Calculated properties

- Ni3Si (trinickel silicide) (Pm-3m), solute Bi atoms, Δμi ≤ 0 and vacancy E_f ≥ 0 as the only bounds on the rich limits, no limits from other compounds: RPBE on r2SCAN geometries (remark: the same calculation in r2SCAN missed its lab check; this route is in doubt) equilibrium activation energy Q for diffusion via Ni vacancies in the Ni-rich limit, measured from its lowest-energy site 4.36 eV, activation energy for Ni-vacancy-mediated diffusion at equilibrium under Si-rich conditions, referenced to the most stable site 1.52 eV